Simulation summary

[r²SCAN] CsMg4P3 (cesium magnesium phosphide) in P4/mmm: E-modulus = 54 GPa
[r²SCAN] Li2Y14SnSi15 in Pmm2: E-modulus = 139 GPa
[r²SCAN] CoRh2Zn intermetallic in P4/mmm: E-modulus = 224 GPa
[r²SCAN+D4] LiC32O4N2H33 in P1: E-modulus = 14 GPa
[r²SCAN] Ni18ZnGa11Al6 intermetallic in Pm: E-modulus = 158 GPa
[r²SCAN] W2Be intermetallic in I4/mcm: E-modulus = 426 GPa
[r²SCAN] Ni5PdAl2 intermetallic in P4/mmm: E-modulus = 240 GPa
[r²SCAN] Cs5Cd4As2Te2I3 in P4/mmm: E-modulus = 27 GPa
[r²SCAN+rVV10] RbNa2Al4Ti6N13 in P3m1: E-modulus = 254 GPa
[r²SCAN] Hf3Sn2O8 in P21/c: E-modulus = 127 GPa
[r²SCAN+rVV10] Zn11SnTe8Se4 in P1: E-modulus = 52 GPa
[r²SCAN] RbKHfO2(O2) in P21/c: E-modulus = 48 GPa
[r²SCAN] Nd28C2O41 in P-1: E-modulus = 119 GPa
[r²SCAN] Sn7Nb12O44 in P-1: E-modulus = 183 GPa